Calculated properties

Crystal; Case; Functional; Remark; ¹⁷O quadrupole coupling constant (C_Q) [MHz]; Quadrupole asymmetry parameter η
amorphous Ga-Zn oxide (Ga:Zn = 1:5); "O atom (bonded to 4 Zn; 3.38 Å from the defect) at an O vacancy holding one H (charge +1; as H on metal; the missing O was bonded to 5 Zn; nearest metals Zn at 2.1 Å, Zn at 2.1 Å, Zn at 2.4 Å, Zn at 2.4 Å and Zn at 2.8 Å)"; DFT (r2SCAN); "such values missed their lab check; a learned potential made the glass"; 2.00; 0.77